the Bethe-Salpeter equation (on r²SCAN's bands) predicts that sulvanite VCu₃S₄ has a BSE binding energy of the lowest singlet exciton of 0.355 eV, an energy difference ΔE between the first non-dark singlet state and the lowest singlet state of 208 meV and an exciton singlet–triplet splitting of 75.3 meV. the Bethe-Salpeter equation (on r²SCAN's bands) predicts that hexagonal yttrium oxysulfide (space group #164) has a BSE binding energy of the lowest singlet exciton of 0.333 eV, an energy separation from S1 to the first bright excitonic state of 0.000 meV and a total oscillator strength f_tot of the first bright exciton of 0.17 per nm³.